vdW-DF-cx gives a neutral fluorine vacancy in CaF₆GaLi (P312) (27-atom supercell, referenced to the pure elements) (remark: doubtful: it includes the strain energy of another functional's geometry) a defect formation energy of 6.06 eV. GGA-PBEsol gives a neutral interstitial hydrogen atom in Ba₂O₆PbSc (Fm-3m) (40-atom supercell, referenced to the pure elements) (remark: doubtful: the cell isn't fully relaxed) a defect formation energy of -2.06 eV. r²SCAN predicts that a neutral Ni-on-Al antisite (site 3 of 9) in Pt5NiAl9 (P3m1) (45-atom cell, from the pure elements) has a defect formation energy of 2.06 eV. r2SCAN+SOC gives a neutral zinc-on-silver antisite defect (site 2 of 3) in Ag₄InSr₂Zn₃ (P-4m2) (30-atom supercell, referenced to the pure elements) (remark: doubtful: it includes the strain energy of another functional's geometry) a defect formation energy of 0.03 eV. vdW-DF-C09 gives a neutral phosphorus vacancy (5-fold site) in P₄Rh₇Sc₃ (C2/m) (28-atom supercell, referenced to the pure elements) (remark: doubtful: it includes the strain energy of another functional's geometry) a defect formation energy of 3.66 eV. mBEEF predicts that a neutral carbon vacancy (site 3 of 3) in ordered Ge₀.₂Si₀.₈C (C2) (40-atom supercell, referenced to the pure elements) (remark: doubtful: it includes the strain energy of another functional's geometry) has a defect formation energy of 3.21 eV. AM05 gives a neutral aluminum vacancy (4-fold site) in Al₃Au₄GeSr₂ (P-4m2) (40-atom supercell, referenced to the pure elements) (remark: doubtful: it includes the strain energy of another functional's geometry) a defect formation energy of 0.81 eV. MACE-MPA-0 (machine-learned potential) predicts that a neutral niobium-on-molybdenum antisite defect in Mo₂NbSi₆ (C222) (36-atom supercell, referenced to the pure elements) has a defect formation energy of -0.16 eV. r²SCAN gives a neutral iridium vacancy (site 2 of 2) in Ir₄Nb₅Zn (P4/mmm) (40-atom supercell, referenced to the pure elements) a defect formation energy of 3.07 eV. GGA-PBEsol gives a neutral aluminum-on-cobalt antisite defect in Al₃Co (P4₂/mnm) (Al-rich limit, 32-atom supercell) a defect formation energy of 1.86 eV. r2SCAN+D3(BJ)-ATM gives a neutral indium vacancy (next to 9 Ag and 3 In) in Ag₅In₄ (P-1) (In-rich limit, 36-atom supercell) (remark: doubtful: it includes the strain energy of another functional's geometry) a defect formation energy of 0.68 eV. r²SCAN gives a neutral gold-on-silver antisite defect (next to 4 Ag, 6 Au and 2 Sn) in Ag₆Au₅Sn (Immm) (36-atom supercell, referenced to the pure elements) a defect formation energy of 0.02 eV. HSE predicts that a neutral interstitial hydrogen atom in Al₂O₉SnSr₃ (P-3m1) (45-atom supercell, referenced to the pure elements) (remark: doubtful: it includes the strain energy of another functional's geometry) has a defect formation energy of -2.42 eV. r²SCAN gives a neutral molybdenum vacancy (next to 2 S and 4 Se) in Mo₃NbS₃Se₅ (Cm) (24-atom supercell, referenced to the pure elements) (remark: doubtful: it includes the strain energy of another functional's geometry) a defect formation energy of 5.35 eV. r2SCAN-L predicts that a neutral gold vacancy in Heusler Au₂InZr (32-atom supercell, referenced to the pure elements) (remark: doubtful: it includes the strain energy of another functional's geometry) has a defect formation energy of 0.60 eV. SevenNet-l3i5 (machine-learned potential) predicts that a neutral iron vacancy (site 1 of 2) in FeLa (P6₃/mmc) (Fe-rich limit, 32-atom supercell) (remark: doubtful: it relaxed to a cell whose proportions differ from the given one's by over 8%) has a defect formation energy of 1.05 eV. GGA-PBEsol predicts that a neutral osmium self-interstitial in OsRuTe₄ (P2/m) (24-atom supercell, referenced to the pure elements) has a defect formation energy of 3.21 eV. PET-OMat-S (machine-learned potential) gives a neutral V vacancy in VPt6Pd (P4/mmm) (32-atom cell, from the pure elements) a defect formation energy of 2.59 eV. r²SCAN gives a neutral palladium-on-gold antisite defect in Au₂Pd₉Zn (P4/mmm) (24-atom supercell, referenced to the pure elements) (remark: doubtful) a defect formation energy of 0.23 eV. GGA-PBEsol gives a neutral titanium-on-copper antisite defect in CuMoTi (P4/nmm) (24-atom supercell, referenced to the pure elements) a defect formation energy of 1.18 eV. optB88-vdW gives a neutral chlorine vacancy (site 2 of 8) in Cl₁₇PW₆ (Imm2) (24-atom supercell, referenced to the pure elements) (remark: doubtful: it includes the strain energy of another functional's geometry) a defect formation energy of 3.37 eV. r2SCAN+D3(BJ) predicts that a neutral Cl vacancy in Hg3As2Cl2 (P-1) (35-atom cell, from the pure elements) has a defect formation energy of 2.78 eV. PET-OMat-S (machine-learned potential) predicts that a neutral indium vacancy (11-fold site) in In₅PtZr (P4/mmm) (28-atom supercell, referenced to the pure elements) has a defect formation energy of 0.27 eV. PET-OMat-S (machine-learned potential) gives a neutral platinum-on-niobium antisite defect in NbPd₂Pt₅ (I4/mmm) (32-atom supercell, referenced to the pure elements) a defect formation energy of 2.66 eV.